| Compound | Symmetry | Method | Debye temperature derived from elastic moduli [K] |
|---|---|---|---|
| CdCs$_2$K$_2$P$_2$ | R$\bar{3}$m, rhombohedral | PBEsol | 143.9 |
| WPt3Ni | C2/c | PBEsol | 345.5 |
| HfNb$_2$Sn | P2$_1$/m, monoclinic | PBEsol | 224.2 |
| KO$_3$Zr | C2/m, monoclinic | MACE-MPA-0+D3(BJ) (machine-learned potential) | 429.3 |
| AgInMgS$_3$ | Cm, monoclinic | PET-OMat-S (machine-learned potential) | 233.6 |
| Pd$_{10}$SSe | P$\bar{1}$, triclinic | PET-OMat-S (machine-learned potential) | 243.3 |
| Sr2AuIn3 | Cm | PBEsol | 200.2 |
| Pd$_2$Ti$_3$ | P4/mmm, tetragonal | PBEsol | 365.1 |
| In$_5$N$_6$Sc | Pmm2, orthorhombic | MACE-MPA-0 (machine-learned potential) | 358.3 |
| Au$_4$GaHf | Cmmm, orthorhombic | PBEsol | 174.7 |
| Cd$_2$MnNiZn$_4$ | P4/mmm, tetragonal | PET-OMat-S (machine-learned potential) | 247.6 |
| Au$_2$Sc$_2$Zn$_3$ | C2/m, monoclinic | PBEsol | 279.3 |